bare cubic TaN(100), recoil ejection of N from the surface, outermost N held by 5 N-Ta bonds to the surface, knocked at 25° to the outward normal with a random open azimuth, 10.02 eV recoil, single trajectory, 0.77 nm² slab cell, 0 K | r2SCAN molecular dynamics | outward normal displacement of N at t = 73.92 fs: 3.50 Å